Calculated properties

According to HSE06@PBE, an isolated sheet of lithium hydroxide (LiOH) has a CBM depth below vacuum of 0.98 eV.
At the DFT (PBEsol) level, a (010)-oriented surface of CaMgF4 (Cmmm) (t_film = 3.6 Å) shows a CBM depth below vacuum of 2.93 eV.
According to HSEsol, the (11-20) surface of Cd3Se2Te (P3m1) (6.6 Å film) has a CBM depth below vacuum of 3.82 eV.
According to DFT (PBEsol), the (001) surface of Ga2Al2GeO8 (C2/m) (15.2 Å film) has a CBM depth below vacuum of 5.31 eV.
According to DFT (PBEsol), a thin film exposing the (110) face of strontium telluride (SrTe) (thickness ≈ 9 Å, Ba substituted for the outermost Sr) has a CBM depth below vacuum of 2.46 eV.
According to DFT (PBEsol), a (0001)-oriented surface of 4H-germanium (6.6 Å film with H-terminated surfaces) has a CBM depth below vacuum of 3.90 eV.
At the DFT (PBE) level, a (010)-oriented surface of Al5PAs3Sb (Imm2) (t_film = 4.1 Å) shows a CBM depth below vacuum of 3.66 eV.
At the hybrid DFT (HSE06) level, the (100) surface of Al5P2As3 (I-4m2) (4.0 Å film) shows a CBM depth below vacuum of 3.35 eV.
When GaSe (phase not stated) is measured, the electron affinity is 3.35 eV. At the HSE06@PBE level, an isolated sheet of beta-gallium selenide (1-layer) shows a CBM depth below vacuum of 3.42 eV.
At the HSEsol level, an isolated sheet of WSSe (remark: doubtful) shows a CBM depth below vacuum of 3.88 eV.
According to DFT (PBEsol), a (010)-oriented surface of In2AlP3 (Cc) (t_film = 7.0 Å) has a CBM depth below vacuum of 3.89 eV.
At the DFT (PBE) level, a (0001) film of SiO2 (about 7 Å thick, with Se for the outermost O) shows a CBM depth below vacuum of 4.10 eV.